Computed values

* fluorinated m-HfO2(-111) with 18.3 F/nm², ligand transfer F* + HBr → Br* + HF, which hands Br to a top Hf atom (originally bonded to 5 F and 3 O), simulation cell with a 1.31 nm² cross-section parallel to the surface: r²SCAN+rVV10 (remark: this method missed its lab check on barriers; a higher saddle may lie on the way; a lower path may exist; a surface atom is also pulled from its site; other bonds change too; the saddle covers only part of the step; the starting site has a lower form; the surface is metastable, as it has a lower form) E_a,rev (from the adsorbed products) 0.60 eV
* (0001) face of beta-Si3N4 carrying 6.0 NH2 and 6.0 NH groups per square nanometer, etch step (*N)SiF3 + H(g) → *N• + SiHF3(g) (H• breaking the last Si-N back bond, from the Si side; once the site has reacted with 2 HF), computational cell spanning 1.50 nm² in the surface plane: RPBE//r²SCAN+rVV10 (remark: r2SCAN+rVV10 missed its lab check on barriers; a lower path may exist; any barrier to the etchant's arrival is left out; semilocal DFT tends to lower or remove radicals' barriers; the saddle covers only a later part of the step; the saddle covers only part of the step) reverse barrier height measured from the adsorbed product state 0.56 eV
* (101) face of α-cristobalite (SiO2) bearing 4.9 single silanols (≡Si–OH) per square nanometre, reaction O-Al(NMe2)2* + NH3 → O-Al(NH2)(NMe2)* + HNMe2 (co-reactant's ligand exchange; following O-H* + Al(NMe2)3 → O-Al(NMe2)2* + HNMe2; the grafted Al is bonded to one O and one OH of the surface), calculated in a cell of 1.63 square nanometers: rev-vdW-DF2//r²SCAN+rVV10 (remark: r2SCAN+rVV10 missed its lab check on barriers; a higher saddle may lie on the way; the saddle covers only a later part of the step; the saddle covers only part of the step) E_a,rev (from adsorbed products) 0.11 eV
* dangling bond on a germanium atom with two Ge and one O nearest neighbors, in the vicinity of the HfO2/Ge(001) interface, 0.4 Å into the Ge from interface 2, the lower (001) face of Ge against HfO2, total charge 0, reaction: Ge• + H2O → Ge-OH + H: RPBE (remark: one path at one site in one model; the released atom ends up bonded, not free; may include a change elsewhere in the stack; the climb out of an intermediate well exceeds this barrier; more than one step, with one saddle converged; not checked against measurements) activation energy for the reverse reaction, E_a,r 0.21 eV